Simulation summary

Task: estimate the r²SCAN+rVV10 result for C2H13B11KNO [C2/m] (at T = 300 K).
Answer: median free path (heat carriers) 4.3 nm and median lifetime (heat carriers) 1.9 ps

Task: estimate the r2SCAN result for MgUB2O7 [Pbcm] (at T = 600 K).
Answer: median free path (heat carriers) 7.9 nm and median speed (heat carriers) 2.3 km/s

Q: What does r2SCAN give for Cu3Mo2O9 [P-1] (at T = 300 K)?
A: The median free path (heat carriers) is 3.0 nm and the median lifetime (heat carriers) is 1.9 ps.

Task: estimate the r2SCAN result for K2Mg(CO3)2 [R-3m] (at T = 300 K).
Answer: median free path (heat carriers) 9.0 nm and median lifetime (heat carriers) 3.1 ps

Q: What does r2SCAN give for CuV2O6 [C2/c] (at T = 300 K)?
A: The median free path (heat carriers) is 4.5 nm and the median lifetime (heat carriers) is 1.9 ps.

Task: estimate the r2SCAN result for alpha-BBO (BaB2O4) (at T = 300 K).
Answer: median free path (heat carriers) 24 nm and median lifetime (heat carriers) 7.1 ps

Q: What does r2SCAN give for La2CrO6 [C2/c] (at T = 300 K)?
A: The median free path (heat carriers) is 9.0 nm.

Q: What does r2SCAN give for La3Ga5O12 [Ia-3d] (at T = 600 K)?
A: The median free path (heat carriers) is 96 nm, the median speed (heat carriers) is 3.3 km/s and the median lifetime (heat carriers) is 18 ps.